When La5YO9 (P3m1, No. 156) is calculated with SevenNet-l3i5 (machine-learned potential) (remark: without LO-TO splitting), the top optical phonon is 554 cm⁻¹.

When LiInPCl (R3m, No. 160) is calculated with PBE+D3(BJ) (remark: without LO-TO splitting), the top optical phonon is 323 cm⁻¹.

We ran AM05 on FePd (Pm-3m, No. 221) (remark: not the ground state; without LO-TO splitting) and found that its top optical phonon is 186 cm⁻¹.

We ran SevenNet-l3i5 (machine-learned potential) on Sr2AsF (P4/mmm, No. 123) (ε_biax = -3% in the (001) plane) (remark: without LO-TO splitting) and found that its top optical phonon is 264 cm⁻¹.

We ran PBE on NbMo3 (Cmmm, No. 65) (remark: without LO-TO splitting) and found that its top optical phonon is 253 cm⁻¹.

We ran PET-MAD-S 1.6 (machine-learned potential) on Ra2SrP2O8 (R-3m, No. 166) (remark: without LO-TO splitting) and found that its top optical phonon is 1019 cm⁻¹.

When a 2D sheet of MoSeTe (ΔL/L0 = +1.5% along the in-plane direction orthogonal to a shortest lattice vector, other dimensions clamped) is calculated with PBE (remark: without LO-TO splitting), the top optical phonon is 313 cm⁻¹.

When a sheet of MoSe2 (-2% biaxial strain in its plane) is calculated with LDA (remark: without LO-TO splitting), the top optical phonon is 365 cm⁻¹.